First-principles data

Task: estimate the r²SCAN+rVV10 result for trigonal SrSb2O6(10-11) with an orthorhombic ZrO2(110) overlayer, fit 3.
Answer: interfacial work of separation 1.90 J m-2, shortest film–substrate distance 1.97 Å and interface dipole potential -0.708 eV